DFT results

orthorhombic IrRuO₄ in Pmn2₁, +2.4% equibiaxial strain in (001) / SCAN (remark: doubtful: the average over energy may be far from the value at the Fermi level itself, and can even change the other way) / density of states N(E) averaged over approximately E_F ± 0.4 eV: 0.458 states/eV per atom
monoclinic Sc₆PBi₅ in C2/m / DFT (r2SCAN) / density of states N(E) averaged over approximately E_F ± 0.4 eV: 0.212 states/eV per atom